Computed values

[DFT-PBEsol] Ga2NaZn (#63): N(E) within ~0.2 eV of EF = 0.244 states/eV per atom
[v2-sregTM] Mn2Ni3Pt2Ru3 (#123) (remark: doubtful): N(E) within ~0.2 eV of EF = 1.068 states/eV per atom, spin polarisation in the vicinity of the Fermi level = 4.67 %, largest local spin magnetic moment μ_spin = 3.437 μ_B
[rVV10] S3SeZr2 (#42), at a pressure of 12 GPa: N(E) within ~0.2 eV of EF = 0.442 states/eV per atom
[DFT-HSE06] B4C4La (#187), (0001) plane strained biaxially by +2.4%, remaining dimensions unchanged: N(E) within ~0.2 eV of EF = 0.293 states/eV per atom
[vdW-DF-C09] BiO3V (#161): N(E) within ~0.2 eV of EF = 0.654 states/eV per atom, spin polarisation in the vicinity of the Fermi level = 99.99 %, largest local spin magnetic moment μ_spin = 1.797 μ_B
[DFT (LDA)] KNi2S2 (#139): N(E) within ~0.2 eV of EF = 1.107 states/eV per atom
[DFT (LDA)] AgAu2Sn4 (#166), at a pressure of 1.5 GPa: N(E) within ~0.2 eV of EF = 0.401 states/eV per atom
[DFT-PBEsol] TaWIr6 (P-6m2): N(E) within ~0.2 eV of EF = 0.466 states/eV per atom
[DFT-PBEsol] Al5SiS4 (I4/m): N(E) within ~0.2 eV of EF = 0.254 states/eV per atom
[DFT-r2SCAN] B2CrV (#38): N(E) within ~0.2 eV of EF = 0.522 states/eV per atom, ⟨vF⟩ = 3.620 10⁵ m/s
[DFT (LDA)] AsC2Nb4Zn (#187): N(E) within ~0.2 eV of EF = 0.347 states/eV per atom
[rMS-RPBEl] AgAuIn4Yb2 (#38), +3% strain along [010], no Poisson relaxation: N(E) within ~0.2 eV of EF = 0.327 states/eV per atom
[MS-PBEl] Ru8Ta (#139): N(E) within ~0.2 eV of EF = 1.056 states/eV per atom
[DFT-HSE06] Co3Rh2PtNi2 (Cm): N(E) within ~0.2 eV of EF = 0.387 states/eV per atom, spin polarisation in the vicinity of the Fermi level = -40.54 %, largest local spin magnetic moment μ_spin = 2.268 μ_B
[HSEsol] Fe6PdPt (#187): N(E) within ~0.2 eV of EF = 0.498 states/eV per atom, spin polarisation in the vicinity of the Fermi level = -65.60 %, largest local spin magnetic moment μ_spin = 3.287 μ_B
[OFR2] At2GeSc2 (#166), (0001) biaxial strain, ε = -2%: N(E) within ~0.2 eV of EF = 0.143 states/eV per atom